DFT results

Crystal	System	Functional	Remark	Fermi-referenced Mo 3d5/2 XPS binding energy calibrated to a single measured peak [eV]	ΔE_B(Mo 3d5/2) relative to the substrate line [eV]
bare Mo(110)	surface Mo atom (bonded to 10 Mo, and to C and O of the adsorbate; level with the adsorbate-free surface's top heavy atom; one of 6 alike) beside the adsorbed product of the step Mo(CO)6 → Mo(CO)5* + CO*, coverage 0.89 per nm²	RPBE ΔSCF on r2SCAN+rVV10 geometries	its lab check passed, but had no case like this; the product may have lower forms	227.79	-0.10